Q: What does DFT-r2SCAN give for the 90 O atoms in amorphous In-Zn oxide (In:Zn = 1:1) (defect-free, quenched sample 4) (remark: such values missed their lab check; a learned potential made the glass)?
A: The overall mean magnitude of the ¹⁷O NMR quadrupolar coupling C_Q is 2.56 MHz, the average absolute ¹⁷O NQCC (C_Q) across the 13 sites bonded to 3 metal cations is 4.14 MHz, the average absolute ¹⁷O NQCC (C_Q) across the 73 sites bonded to 4 metal cations is 2.30 MHz and the average absolute ¹⁷O NQCC (C_Q) across the 4 sites bonded to 5 metal cations is 2.27 MHz.

Task: estimate the DFT-r2SCAN result for amorphous InGaZnO4 of low density (5.24 g/cm³) (defect-free) (remark: such values missed their lab check; a learned potential made the glass).
Answer: ¹⁷O ⟨abs(C_Q)⟩ (mean over 8 quenched cells) 4.07 MHz, mean absolute ¹⁷O quadrupolar coupling constant C_Q (minimum of 8 quenched samples) 3.85 MHz, mean ¹⁷O QCC magnitude (C_Q, highest of 8 quenched configurations) 4.26 MHz, scatter (1σ) of the mean size of the quadrupole coupling C_Q of ¹⁷O (over 8 quenched samples) 0.13 MHz, mean size of the quadrupole coupling C_Q of ⁶⁷Zn (mean over 8 quenched samples) 25.6 MHz and mean size of the quadrupole coupling C_Q of ⁶⁷Zn (lowest of 8 quenched samples) 23.0 MHz

Task: estimate the LAK on r2SCAN geometries result for the 96 O atoms in amorphous In-Ga-Zn oxide (In:Ga:Zn = 3:1:2) (defect-free, quenched sample 3) (remark: such values missed their lab check; a learned potential made the glass).
Answer: overall mean magnitude of the ¹⁷O NMR quadrupolar coupling C_Q 2.98 MHz, average absolute ¹⁷O NQCC (C_Q) across the 36 sites bonded to 3 metal cations 4.16 MHz and average absolute ¹⁷O NQCC (C_Q) across the 60 sites bonded to 4 metal cations 2.28 MHz

Q: What does DFT-r2SCAN give for an amorphous oxide with a metal composition of In:Ga:Zn = 4:2:3 (defect-free) (remark: such values missed their lab check; a learned potential made the glass)?
A: The ¹⁷O ⟨abs(C_Q)⟩ (mean over 6 quenched cells) is 3.44 MHz, the mean absolute ¹⁷O quadrupolar coupling constant C_Q (minimum of 6 quenched samples) is 3.32 MHz, the mean ¹⁷O QCC magnitude (C_Q, highest of 6 quenched configurations) is 3.61 MHz, the scatter (1σ) of the mean size of the quadrupole coupling C_Q of ¹⁷O (over 6 quenched samples) is 0.12 MHz, the mean size of the quadrupole coupling C_Q of ⁶⁷Zn (mean over 6 quenched samples) is 21.5 MHz and the mean size of the quadrupole coupling C_Q of ⁶⁷Zn (lowest of 6 quenched samples) is 19.5 MHz.

Task: estimate the r2SCAN with semicore states result for amorphous In-Ga-Zn oxide (In:Ga:Zn = 1:3:6) (defect-free) (remark: such values missed their lab check; a learned potential made the glass).
Answer: ¹⁷O ⟨abs(C_Q)⟩ (mean over 4 quenched cells) 3.54 MHz, mean absolute ¹⁷O quadrupolar coupling constant C_Q (minimum of 4 quenched samples) 3.25 MHz, mean ¹⁷O QCC magnitude (C_Q, highest of 4 quenched configurations) 3.79 MHz, scatter (1σ) of the mean size of the quadrupole coupling C_Q of ¹⁷O (over 4 quenched samples) 0.23 MHz, mean size of the quadrupole coupling C_Q of ⁶⁷Zn (mean over 4 quenched samples) 23.7 MHz and mean size of the quadrupole coupling C_Q of ⁶⁷Zn (lowest of 4 quenched samples) 22.5 MHz

Q: What does LAK on r2SCAN geometries give for the 108 O atoms in indium gallium oxide (amorphous, 1 In per 5 Ga) (defect-free, quenched sample 2) (remark: such values missed their lab check; a learned potential made the glass)?
A: The overall mean magnitude of the ¹⁷O NMR quadrupolar coupling C_Q is 4.53 MHz, the average absolute ¹⁷O NQCC (C_Q) across the 91 sites bonded to 3 metal cations is 4.88 MHz and the average absolute ¹⁷O NQCC (C_Q) across the 17 sites bonded to 4 metal cations is 2.66 MHz.

Q: What does DFT-r2SCAN give for the 98 O atoms in amorphous oxide with a metal composition of In:Ga:Zn = 2:2:1 (defect-free, quenched sample 5) (remark: such values missed their lab check; a learned potential made the glass)?
A: The overall mean magnitude of the ¹⁷O NMR quadrupolar coupling C_Q is 3.70 MHz, the average absolute ¹⁷O NQCC (C_Q) across the 54 sites bonded to 3 metal cations is 4.65 MHz and the average absolute ¹⁷O NQCC (C_Q) across the 44 sites bonded to 4 metal cations is 2.53 MHz.

Task: estimate the r2SCAN with semicore states result for the 108 O atoms in amorphous In-Ga oxide (In:Ga = 3:1) (defect-free, quenched sample 2) (remark: such values missed their lab check; a learned potential made the glass).
Answer: overall mean magnitude of the ¹⁷O NMR quadrupolar coupling C_Q 3.67 MHz, average absolute ¹⁷O NQCC (C_Q) across the 53 sites bonded to 3 metal cations 4.76 MHz and average absolute ¹⁷O NQCC (C_Q) across the 55 sites bonded to 4 metal cations 2.63 MHz